reduced-density amorphous InGaZnO₄ (ρ = 4.75 g cm⁻³), H atom (neighbours Zn at 1.77 Å (which has 3 O), In at 1.88 Å (4 O); nearest O at 2.80 and 2.83 Å) at an O vacancy holding one H (charge 0; as H on metal; the missing O was bonded to 1 In, 1 Ga and 1 Zn; nearest metals In at 1.7 Å, Zn at 2.2 Å, Zn at 3.2 Å, In at 3.4 Å and Ga at 3.4 Å)
functional: HSE06 on r2SCAN geometries
remark: not checked against measurements; a learned potential made the glass; this form is never the stable one in HSE06
isotropic hyperfine coupling a_iso(¹H): 20.6 MHz
weakest principal hyperfine coupling to the hydrogen-1 nucleus: 18.8 MHz
intermediate-magnitude principal value of the ¹H hyperfine tensor: 19.3 MHz
principal value of A(¹H) with the largest magnitude: 23.6 MHz

amorphous GaZnO_x (Ga/Zn = 5/1), H atom (neighbours Ga at 1.57 Å (which has 3 O); nearest O at 2.26 and 2.42 Å) at an O vacancy holding one H (charge 0; as H on metal; the missing O was bonded to 2 Ga and 1 Zn; nearest metals Ga at 1.7 Å, Ga at 1.8 Å, Zn at 2.4 Å, Ga at 2.9 Å and Ga at 3.1 Å)
functional: LAK on r2SCAN geometries
remark: not checked against measurements; a learned potential made the glass; this form is never the stable one in HSE06
isotropic hyperfine coupling a_iso(¹H): 3.1 MHz
weakest principal hyperfine coupling to the hydrogen-1 nucleus: 1.2 MHz
intermediate-magnitude principal value of the ¹H hyperfine tensor: 1.7 MHz
principal value of A(¹H) with the largest magnitude: 6.4 MHz

amorphous InGaZnO_x (In/Ga/Zn molar ratio 3/2/1), H that isn't a hydroxyl's at an O vacancy holding one H (charge 0; with one electron trapped on metals)
functional: HSE06 on r2SCAN geometries
remark: not checked against measurements; a learned potential made the glass; such forms are almost never the stable ones; most sites may ionize in a larger cell
average isotropic ¹H hyperfine coupling constant over 7 sites: 93 MHz
minimum isotropic ¹H HFCC across 7 sites: 4 MHz
highest ¹H isotropic hyperfine coupling A_iso among 7 sites: 287 MHz
1σ width of the distribution of ¹H isotropic hyperfine couplings over 7 sites: 94 MHz

a-Ga₂O₃, H atom (nearest O at 0.978 and 2.61 Å; its O has Ga at 1.89 Å (which has 4 O), Ga at 2.11 Å (5 O)) at interstitial H (charge 0; as a hydroxyl; nearest metals Ga at 2.4 Å, Ga at 2.6 Å, Ga at 2.6 Å, Ga at 3.2 Å and Ga at 3.2 Å)
functional: LAK on r2SCAN geometries
remark: not checked against measurements; a learned potential made the glass; this form is never the stable one in HSE06
isotropic hyperfine coupling a_iso(¹H): -16.7 MHz
weakest principal hyperfine coupling to the hydrogen-1 nucleus: 5.6 MHz
intermediate-magnitude principal value of the ¹H hyperfine tensor: -22.6 MHz
principal value of A(¹H) with the largest magnitude: -33.2 MHz

amorphous GaZnO_x (Ga/Zn = 1/5), H atom (neighbours Zn at 1.73 Å (which has 4 O), Zn at 1.80 Å (4 O); nearest O at 2.47 and 2.67 Å) at interstitial H (charge 0; as H on metal; nearest metals Zn at 1.7 Å, Zn at 1.8 Å, Zn at 3.0 Å, Zn at 3.2 Å and Zn at 3.3 Å)
functional: LAK on r2SCAN geometries
remark: a learned potential made the glass; this form is never the stable one in HSE06
isotropic hyperfine coupling a_iso(¹H): 567 MHz
weakest principal hyperfine coupling to the hydrogen-1 nucleus: 566 MHz
intermediate-magnitude principal value of the ¹H hyperfine tensor: 567 MHz
principal value of A(¹H) with the largest magnitude: 568 MHz

amorphous In-Ga-Zn oxide (In:Ga:Zn = 1:4:1), H atom (neighbours Zn at 1.70 Å (which has 3 O), In at 2.04 Å (4 O); nearest O at 2.66 and 2.71 Å) at an O vacancy holding one H (charge 0; as H on metal; the missing O was bonded to 1 In, 1 Ga and 1 Zn; nearest metals Ga at 1.7 Å, In at 1.8 Å, Zn at 2.1 Å, Ga at 3.5 Å and Zn at 3.6 Å)
functional: r2SCAN
remark: not checked against measurements; a learned potential made the glass; it may ionize in a larger cell; this form is never the stable one in HSE06
isotropic hyperfine coupling a_iso(¹H): 299 MHz
weakest principal hyperfine coupling to the hydrogen-1 nucleus: 295 MHz
intermediate-magnitude principal value of the ¹H hyperfine tensor: 296 MHz
principal value of A(¹H) with the largest magnitude: 307 MHz